Simulation summary

HSE06 predicts that C9H21P (P-1) has a calculated smallest valence-to-conduction band separation at the same k-point of 5.84 eV and a calculated electronic band gap Eg with SOC included of 5.62 eV.

r²SCAN+rVV10 gives Sn2Cs2Te2Se (C2/m, No. 12) a calculated smallest valence-to-conduction band separation at the same k-point of 0.66 eV and a calculated electronic band gap Eg with SOC included of 0.33 eV.